Calculated properties

[PBEsol] Au in Fm-3m, interstitial H next to a vacancy of Au (remark: not checked against measurements): relative formation energy of H (most stable site = 0) = 0.28 eV
[HSE06] 2H-AlN, Mg_Al–V_Al center, charge 0, spin 1, about Cs symmetry, nucleus: Mg with 4 N at 2.01 to 2.06 Å, part of the defect, 3.11 Å from the atom with the most spin (remark: the ground state is unsure; may be spin-contaminated; the isotropic part lacks core polarization): isotropic hyperfine constant a(²⁵Mg) = -1.78 MHz, axial component b of the ²⁵Mg hyperfine tensor (A∥ = A_iso + 2b) = 0.24 MHz
[HSE06] an As vacancy near the interface of Al2O3 on As-terminated GaAs(001), 3.6 Å into the GaAs from interface 1, the upper As-terminated (001) face of GaAs against Al2O3, at a site bonded to 4 Ga (remark: one site in one model; a metastable level; the defect moves or rebonds away from this site; not converged with the cell's size; this method missed its lab check; includes rebonding): ε_vert(0→-1) − E_VBM(GaAs) = 1.12 eV, relaxation energy after the vertical transition from charge 0 to -1 = 0.63 eV, ΔQ = (Σ mi ΔR_i²)^½ between charge states 0 and -1 = 12.8 amu^½ Å
[PBEsol] otherwise hydrogen-terminated Si(111) surface, band of the umbrella of SiH3 bonded to Si (one mode per cell) at the reacting site after the step Si2H6(g) → Si2H5* + H* (at two neighbouring top atoms (bare Si and bare Si)), A_cell = 1.2 nm² (remark: not checked against measurements; the product may have lower forms): per-cell infrared absorption intensity for light polarized normal to the surface = 35 km/mol
[r2SCAN] Cu substituting for Al at the coincidence interface of Al3Sc(111) with Si-terminated 3C-SiC(111), substituting for Al 1.3 Å from the interface plane, one solute atom per 1.16 nm², matched at 4:13 surface cells, rotated by 13.9°, SiC strained by 4.1% and 4.1% (remark: not checked against measurements; an idealized interface, with no sites tried inside the SiC): E_seg vs. substitutional solute in bulk Al3Sc (E_seg < 0: segregation favored) = 0.00 eV
[r²SCAN+rVV10] C_Se + V_Se pair on opposite faces of a free-standing 2H-MoSe2 monolayer (remark: such values missed their lab check): E(−/2−) - E_VBM = 2.16 eV, E_CBM - E(−/2−) = -0.59 eV, ε(-1/-2) − E_vac = -3.42 eV
[LAK on r²SCAN geometries] amorphous In-Ga-Zn oxide (In:Ga:Zn = 5:1:6), O atom (bonded to 2 In and 2 Ga; 3.62 Å from the defect) at an O vacancy holding one H (charge +1; as H on metal; the missing O was bonded to 3 In; nearest metals In at 2.1 Å, In at 2.3 Å, In at 2.5 Å, Zn at 3.4 Å and In at 3.5 Å) (remark: such values missed their lab check; a learned potential made the glass): ¹⁷O quadrupolar coupling constant C_Q = 2.88 MHz
[LAK with a full core hole on r²SCAN geometries] amorphous InGaZnO_x (In/Ga/Zn molar ratio 2/3/1), O atom (neighbours Ga at 1.88 Å (which has 5 O), Ga at 1.89 Å (5 O), In at 2.21 Å (6 O)), quenched sample no. 6, free of defects, convolved with a 1 eV broadening function, energies calibrated on the observed peak of ZnO (remark: not checked against measurements; a learned potential made the glass): O K-edge XANES peak height (absolute cross section, peak 1 of 2) = 1.22 Mb, absolute height of the 2nd of 2 peaks in the oxygen K-edge absorption spectrum = 0.67 Mb
[HISS] V_O+Cl near the interface of the HfO2/SiO2/Si(001) stack, 0.1 Å into amorphous SiO2 from interface 1, the upper Si(001) face against SiO2 (remark: one site in one model; the passivant doesn't stay bonded at the defect; its depth differs with its charge; not checked against measurements): passivation energy relative to Cl2 molecules (negative if exothermic) with the Fermi level at Si midgap = -2.67 eV, reaction energy for passivation by HCl with release of 1/2 H2 (EF at Si mid-gap, negative = exothermic) = -1.65 eV
[r²SCAN with HSE06 band edges] quartz-type GeO2, Be_Ge, dopant-favourable growth limit, (Δμ_Be, Δμ_Ge) = (-4.99, -3.08) eV with respect to the elements (remark: not checked against measurements): formation energy E_f of the defect with charge 0 for a Fermi level at the top of the valence band = 4.79 eV, formation energy E_f of the defect with charge -2 for a Fermi level at the top of the valence band = 10.23 eV
[transition-state theory on r²SCAN+rVV10] isolated Zr adatom at a close-packed step edge of Cu(100) (remark: this method missed its lab check on barriers; the adatom is metastable, as it's lower once it enters or rearranges the surface): rate constant k(25 °C) per path for terrace hops = 27000 s⁻¹, rate constant k(100 °C) per path for terrace hops = 1.1e+06 s⁻¹, rate constant k(250 °C) per path for terrace hops = 7.5e+07 s⁻¹, rate constant k(400 °C) per path for terrace hops = 7.8e+08 s⁻¹
[LDA] anatase-type TiO2 with Ti-site co-doping by 1 In and 1 P per 16 formula units, lowest-energy configuration found, zero stress, space group Pm, axes of the ideal anatase cell with a ≤ b (remark: not checked against measurements; includes local shifts around the defects): average polar shift of Ti in the a direction = 0.000 angstrom, avg. Ti polar shift ∥ b = 0.007 angstrom, average polar shift of Ti in the c direction = 0.010 angstrom
[DD-r²SCAN] monoclinic HfO2 in P21/c, Lu on Hf's site next to Si on Hf's site, in its lowest form at each charge (remark: not checked against measurements): relaxation volume for q = -1, EF at the VBM = 7.0 Å^3, relaxation volume for q = -1, EF at the CBM = 5.8 Å^3, dΔE_f/dε for (001) in-plane biaxial strain (positive in tension), q = -1, εF = 0 at the VBM = -28 meV/%, rate of change of formation energy with axial tensile strain, stress applied along [100] only, charge -1, electron chemical potential at the valence band maximum = -130 meV/%
[HSE06] rhombohedral BaO3Ti, Si_Ti (remark: this charge state isn't settled): shortest Si–O bond length, q = +2 = 1.66 angstrom, displacement of Si from the lattice site in charge state +2 = 0.38 angstrom, shortest Si–O bond length, q = 0 = 1.64 angstrom, displacement of Si from the lattice site in charge state 0 = 0.72 angstrom
[detailed balance with unit sticking on rev-vdW-DF2] CH2CH2CH2CH2CH2CH2CH2CH2 ring adsorbed on Pt(111) (remark: this method missed its lab check on binding energies): common logarithm of the desorption rate coefficient k_des in s⁻¹ at 200 °C = 7.6, common logarithm of the desorption rate coefficient k_des in s⁻¹ at 300 °C = 9.2, common logarithm of the desorption rate coefficient k_des in s⁻¹ at 400 °C = 10.2
[r2SCAN] c-BN, O_N–H_i center, charge 0, C3v symmetry, local vibrational mode: the 2nd highest of 2, a bend or wag of H across its bond to B, 2-fold degenerate: proportion of the vibrational mode's kinetic energy localised on the hydrogen of the defect = 0.94
[G₀W₀@r²SCAN + r²SCAN relaxation energies] ordered Sc0.125Al0.875N in No. 8, Mo_i, ordered phase of the alloy (remark: a lower state may be missing; less sure for a partly filled d or f shell; the host's gap may be too narrow; not converged with the cell's size; not checked against measurements): acceptor ionization energy (0/−) = 5.56 eV
[r²SCAN+rVV10//rev-vdW-DF2] elementary step AlH(CH3)2* → Al(CH3)2* + H* on the Al/Ni-terminated NiAl(110) surface precovered by 1.2 iPr-amd nm⁻², 1.64 nm² cell, iPr-amd: N,N'-diisopropylacetamidinate (remark: the same calculation in rev-vdW-DF2 missed its lab check on clean surfaces' barriers): energy barrier for the surface reaction from the adsorbed initial state = 0.05 eV, reverse reaction barrier with respect to separately adsorbed products = 0.28 eV, ETS relative to the gas-phase reactant = -1.93 eV
[LAK on r²SCAN geometries] amorphous Ga2O3, O atom (bonded to 3 Ga; 2.89 Å from the defect) at interstitial H (charge -1; as H on metal; nearest metals Ga at 1.5 Å, Ga at 2.6 Å, Ga at 2.6 Å, Ga at 2.7 Å and Ga at 3.4 Å) (remark: such values missed their lab check; a learned potential made the glass; usually not the lowest form at this charge): ¹⁷O quadrupolar coupling constant C_Q = 5.35 MHz
[optB86b-vdW on r²SCAN geometries] Ni2Al3 in P-3m1, dissolved Ca, rich limits set by the pure elements or spontaneous vacancies, ignoring other compounds (remark: the same calculation in r2SCAN missed its lab check; this route is in doubt): activation energy for Ni-vacancy-mediated diffusion at equilibrium under Ni-rich conditions, referenced to the most stable site = 6.00 eV, equilibrium activation energy Q for diffusion via Al vacancies in the Ni-rich limit, measured from its lowest-energy site = 2.39 eV, equilibrium activation energy Q for diffusion via Ni vacancies in the Al-rich limit, measured from its lowest-energy site = 1.88 eV, activation energy for Al-vacancy-mediated diffusion at equilibrium under Al-rich conditions, referenced to the most stable site = 3.42 eV
[r2SCAN] amorphous Ga-Zn oxide (Ga:Zn = 5:1), Zn atom (bonded to 4 O; 3.61 Å from the defect) at an O vacancy holding one H (charge -1; as H on metal; the missing O was bonded to 3 Ga; nearest metals Ga at 1.6 Å, Ga at 2.1 Å, Ga at 2.2 Å, Zn at 3.2 Å and Ga at 3.6 Å) (remark: not checked against measurements; a learned potential made the glass; metals trap two of the electrons; without the cell's charged background, about 0.2 eV higher per unit of positive charge; with the core hole its sign may differ): initial-state ΔBE(Zn 1s) vs. the Zn mean in the defect-free film = -0.17 eV, change in the atom's initial-state Zn 1s binding energy on introducing the defect = -0.16 eV
[r²SCAN+rVV10] (11-20) surface of 4H-SiC with H adsorbed on the remaining sites, reaction SiH3CH3(g) → SiH2CH3* + H* (dissociative adsorption; SiH2CH3 goes to the C atom and H to the Si atom) at two bonded surface atoms (bare Si and bare C), lateral cell size 1.07 nm² (remark: its k-points omit Γ, so the gap may be too wide): vacuum-aligned highest occupied eigenvalue of the initial slab = -5.05 eV, vacuum-referenced LUMO level of the slab prior to the reaction = -3.04 eV
[ωB97M-V/SMD//B3LYP-D4 with no outer waters and a literature proton hydration energy] one-electron reduction of aqueous [Cu(HO2)(H2O2)(O2)(H2O)] to [Cu(HO2)3(H2O)]⁻, ligand, in any protonation state: peroxide (remark: this method missed its lab check; the method's mean absolute error on like measurements is 0.49 V; a ligand is largely a radical, so the oxidation state is only formal): standard-state reduction potential referenced to SHE = 0.64 V
[RPBE//rev-vdW-DF2] CH3CH2I(a) → CH3CHI(a) + H(a) on the Co(0001) facet (remark: the path may rise further; only an estimate, as no saddle converged; a reactant or product has no intact minimum; further bonds break past the saddle): energy barrier for the surface reaction from the adsorbed initial state = 0.05 eV, ETS relative to the gas-phase reactant = -0.10 eV